Calculated properties

When tetragonal Au2 F12 Mg1 (#115) (P = 1 GPa) is calculated with PET-OMat-S+D3(BJ) (machine-learned potential), the average volume per atom is 15 A^3/atom.
We ran GFN1-xTB (tight binding) on willemite-II Si3N4 (+1.5% equibiaxial strain in (001), other strain components zero) and found that its average electron effective mass is 0.77 m_e. When Si3N4 (amorphous) is measured, the electron mass is 0.5 m_e (film, approximate value).
We ran PBEsol on tetragonal Co2 Ni1 W1 (#139) (P = 5 GPa) and found that its magnetic moment per atom is 0.0 μ_B/atom.
We ran PBEsol on ZrIr2Co (P4/mmm) and found that its E_form is -0.5 eV atom⁻¹.
We ran MACE-MPA-0 (machine-learned potential) on MgHg3Te4 (P-43m) and found that its aggregate compressional wave velocity V_P is 2.918 km s⁻¹, its transverse wave speed c_T in a polycrystalline solid is 1.472 km s⁻¹ and its elastic Debye temperature θ_D is 148.2 K.
We ran PBEsol+D3(BJ) on monoclinic Ag2 S3 Si1 (#9) (remark: doubtful: it includes the strain energy of another functional's geometry) and found that its E_form is -0.4 eV atom⁻¹.
When hexagonal C2 Cd1 Pb1 Zr4 (#187) (lattice fixed to that of Zr4GeCdC2) is calculated with r2SCAN, the reflectance at 589 nm is 51.27 %, the n at 589 nm is 2.772, the optical extinction coefficient at a wavelength of 589 nm is 2.920, the n at 193 nm is 1.953 and the optical extinction coefficient at a wavelength of 193 nm is 1.991.
When tetragonal As4 Pt4 Zr3 (#121) is calculated with r2SCAN, the average electron effective mass is 0.16 m_e.
We ran r2SCAN on rhombohedral Co1 Os1 Zr2 (#166) (-3% equibiaxial strain in (110)) (remark: not the ground state) and found that its DOS near E_F (about ±0.4 eV) is 0.511 states/eV per atom, its largest on-site spin moment is 1.540 Bohr magnetons, its ΔE vs. the undeformed cell is 30.20 meV per atom and its mean biaxial stress (tension positive) is -9.816 GPa.
We ran PBEsol on Ta5Re3 (P4/mmm) and found that its lowest zone-center optical phonon frequency (negative if imaginary) is 69.45 cm⁻¹.
When orthorhombic Co1 O4 V1 (#65) is calculated with PET-OMat-S (machine-learned potential) (remark: without LO-TO splitting), the highest Γ-point phonon frequency is 689 cm⁻¹.
We ran PBEsol+DMFT on tetragonal Fe1 Lu4 Mg3 (#123) and found that its largest lasting magnetic moment of any d shell in the paramagnetic regime is 0.431 Bohr magnetons, its maximum equal-time d-shell moment is 1.718 Bohr magnetons and its m*/m_band is 1.098.
When rhombohedral In2 N3 Ti5 (#166) is calculated with BEEF-vdW, the DOS near E_F (about ±0.2 eV) is 0.598 states/eV per atom.
We ran TM on tetragonal Ba1 Ca4 Sr4 (#139) and found that its calculated E_gap is 0.0 eV.
When monoclinic Cu5 Ni2 (#15) is calculated with EAM (force field), the lowest zone-center optical phonon frequency (negative if imaginary) is 103.8 cm⁻¹.
We ran r2SCAN on tetragonal In3 Na1 Sb2 Te2 (#115) and found that its E_form is -0.5 eV atom⁻¹.
We ran rev-vdW-DF2 on trigonal Pt1 S1 Se1 (#156) (P = 3 GPa) and found that its DOS near E_F (about ±0.4 eV) is 0.265 states/eV per atom.
We ran PET-OMAD-S (machine-learned potential) on orthorhombic Hg4 La1 Zn1 (#51) (remark: without LO-TO splitting) and found that its highest Γ-point phonon frequency is 158 cm⁻¹.
We ran PBEsol on monoclinic Bi1 K2 S4 Y1 (#10) and found that its bulk modulus is 45 GPa.
We ran PBEsol on monoclinic Au8 Ba2 Bi3 Sb1 (#6) and found that its E_form is -0.3 eV atom⁻¹.
When LiSe (Cmce) is calculated with PBEsol (remark: doubtful: it relaxed to a cell whose proportions differ from the given one's by over 8%), the m_h* (harmonic average over directions) is 0.830 m_e.
When trigonal Br2 Sn1 (#164) (lattice fixed to that of GeBr2) is calculated with rev-vdW-DF2, the nearest-neighbor distance averaged over all atoms is 2.948 angstrom and the average distance from the Sn site to its 6 nearest neighbors is 2.948 angstrom.
We ran HSE06 on Ga2CrTeO8 (Cmmm) and found that its magnetic moment per atom is 0.2 μ_B/atom.
When hexagonal As1 Ca1 (#194) (initially wurtzite) is calculated with r2SCAN, the density ρ is 2.869 g cm⁻³, the nearest-neighbor distance averaged over all atoms is 2.934 angstrom, the cell parameter a is 5.118 angstrom, the lattice constant c is 5.869 angstrom and the closest interatomic contact involving calcium is 2.934 angstrom.
We ran HSE06 on orthorhombic Au1 Rb1 Se1 (#63) (+1% equibiaxial strain in (001)) and found that its calculated minimum vertical band gap is 2.974 eV.
We ran HSE06 on CuHg2GaTe4 (I-4) and found that its average volume per atom is 31 A^3/atom.
When orthorhombic Ba1 N1 O2 Ta1 (#74) is calculated with PBEsol, the calculated minimum vertical band gap is 0.402 eV.
When rhombohedral Br3 Y1 (#148) is calculated with HSE06+D3, the average volume per atom is 36 A^3/atom.
We ran SevenNet-0 (machine-learned potential) on orthorhombic Ag2 Mg1 Se4 Te1 (#74) (-0.5% equibiaxial strain in (010)) and found that its ΔE vs. the undeformed cell is 0.205 meV per atom and its mean biaxial stress (tension positive) is -0.280 GPa.
We ran WC on hexagonal Al1 C2 V5 (#187) and found that its DOS near E_F (about ±0.2 eV) is 0.923 states/eV per atom.
We ran PBEsol on tetragonal Ge1 Mn2 Ru4 Si1 (#123) (lattice fixed to that of Mn2Co4SiGe) and found that its nearest-neighbor distance averaged over all atoms is 2.420 angstrom and its average distance from the Ru site to its 14 nearest neighbors is 2.589 angstrom.
We ran optB88-vdW on tetragonal F5 Rb1 (#141) (lattice fixed to that of KF5) and found that its average electron effective mass is 0.35 m_e.